DFT results

Q: What does DFT (r2SCAN) give for triclinic BaGeB2Se6 in P1, #1?
A: The mean phonon frequency (Ba) is 65 cm-1, the mean phonon frequency (Ge) is 205 cm-1, the mean phonon frequency (B) is 539 cm-1 and the mean phonon frequency (Se) is 156 cm-1.

Q: What does r²SCAN+SOC give for electrons in orthorhombic BiO(NO3) (bismuthyl nitrate) in Aem2, #39?
A: The highest power factor over relaxation time (300 K) is 12 ×10¹⁰ W/(m K² s), the highest power factor over relaxation time (600 K) is 21 ×10¹⁰ W/(m K² s) and the highest power factor over relaxation time (900 K) is 31 ×10¹⁰ W/(m K² s).